Computed values

a free-standing (011) film of 8 cation layers cut from monoclinic (P21/c) HfO2, with 1 × (O replaced by 2 Cl) on each face per 37 Å² cell by one-shot HSE06 on r2SCAN+rVV10 orbitals and geometries (remark: not checked against measurements) => surface energy per unit area (mean of both faces, relative to the crystal and free HCl and H2O at 0 K) 0.45 J m⁻², ΔE vs. bulk m-phase (P21/c) and free HCl and H2O at 0 K 132.0 meV per cation, formation energy of the Cl-substituted slab from the clean slab and HCl with loss of H2O, per O replaced by 2 Cl (negative if favourable) -2.700 eV, shift in bulk-based ionization potential from the bare-slab value (averaged over both surfaces) 2.41 eV
unsupported 4-cation-layer Hf0.5Zr0.5O2 (001) slab cleaved from the monoclinic P21/c phase, Hf and Zr in alternate planes, with 2 × (O replaced by 2 F) on each face per 27 Å² cell by one-shot HSE06 on r2SCAN+rVV10 orbitals and geometries (remark: not checked against measurements) => surface energy per unit area (mean of both faces, relative to the crystal and free HF and H2O at 0 K) -0.98 J m⁻², ΔE vs. bulk m-phase (P21/c) and free HF and H2O at 0 K -406.5 meV per cation, parent-crystal ΔE vs. bulk monoclinic (P21/c) 0.1 meV per cation, formation energy of the F-substituted slab from the clean slab and HF with loss of H2O, per O replaced by 2 F (negative if favourable) -2.073 eV, shift in bulk-based ionization potential from the bare-slab value (averaged over both surfaces) 1.74 eV
Pca2_1 ZrO2 (011) slab in vacuum (8 cation layers), polar axis c, with 1 × (F⁻ added on the positive face and O replaced by F on the negative face) per 38 Å² cell by r2SCAN+rVV10 (remark: not checked against measurements) => surface energy per unit area (mean of both faces, relative to the crystal and free HF and H2O at 0 K) 1.12 J m⁻², ΔE vs. bulk m-phase (P21/c) and free HF and H2O at 0 K 365.7 meV per cation, parent-crystal ΔE vs. bulk monoclinic (P21/c) 34.8 meV per cation, ΔE_vac (P+ surface minus P− surface) 1.96 eV
brookite TiO2(010) (Pbca, free-standing slab, 5 cation layers), indexed on a 9.2 × 5.4 × 5.1 Å cell, bare by PBEsol on r2SCAN+rVV10 geometries (remark: not checked against measurements) => surface energy per unit area (mean of both faces) 0.95 J m⁻², absolute difference in E_vac between the top and bottom surfaces 0.00 eV